DFT results

baddeleyite (ZrO$_2$), S substitutional on O (SO), charge +2, at a 3-fold site of O, C1 symmetry, atom: the defect's S, with 1 O and 3 Zr as neighbours; HSE06 at r2SCAN's lattice; largest wavenumber from the one-atom partial Hessian (rest of the lattice frozen): 488 cm-1
cubic Y$_2$O$_3$, Al–vacancy defect pair (AlY–VO), charge +2, C1 symmetry, atom: the defect's Al, with 4 O as neighbours; r2SCAN meta-GGA (remark: the structure may be metastable in r2SCAN); largest wavenumber from the one-atom partial Hessian (rest of the lattice frozen): 501 cm-1; Einstein-oscillator wavenumber ν̃_E for one atom vibrating along its second-stiffest axis in an otherwise rigid lattice: 472 cm-1; Einstein wavenumber along the softest principal axis (all other atoms fixed): 382 cm-1